[rev-vdW-DF2] solid La(C9H19N2)(C5Me5)2 (C9H19N2 has SMILES CCC(=NC(C)C)[N-]C(C)C), molecular solid, space group: P21/c, formula units per primitive cell: 4, packing: hypothetical, from the Y analog: average length of the La–N bonds = 2.495 angstrom, average length of the La–C bonds = 2.846 angstrom, shortest non-bonded C...H distance between molecules = 2.43 angstrom, shortest H···H contact between neighboring molecules = 2.21 angstrom, shortest C···C contact between neighboring molecules = 3.44 angstrom